First-principles data

Compound, Space group, System, Theory, Result
rhombohedral silicon carbide (SiC), R3m, "substitutional indium impurity at the silicon site (In_Si), biaxial ε_∥ = +2% on (111), doping level 1/16", DFT (PBEsol), a-axis length 3.144 Å; c-axis lattice parameter 7.596 Å; average distance from the dopant site to its 4 nearest neighbors 2.148 Å; volumetric strain based on volume per atom 1.018 %
tetragonal Hf3Ge2, P4/mbm, "substitutional titanium impurity at the hafnium site (Ti_Hf) (4-fold site), 1 of 18 replaced", DFT (PBEsol), a-axis length 7.065 Å; c-axis lattice parameter 3.665 Å; average distance from the dopant site to its 4 nearest neighbors 2.735 Å; volumetric strain based on volume per atom -0.674 %
stannite copper cadmium tin sulfide, -, "substitutional selenium impurity at the sulfur site (Se_S), 1 of 16 replaced", r2SCAN meta-GGA, a-axis length 5.600 Å; c-axis lattice parameter 10.91 Å; average distance from the dopant site to its 4 nearest neighbors 2.515 Å; volumetric strain based on volume per atom 0.928 %
monoclinic GaInO3, Cm, "substitutional arsenic impurity at the oxygen site (As_O) (next to 2 Ga), 1 of 18 replaced", DFT (PBE), a-axis length 13.53 Å; length of lattice vector b 3.373 Å; c-axis lattice parameter 6.069 Å; volumetric strain based on volume per atom 6.660 %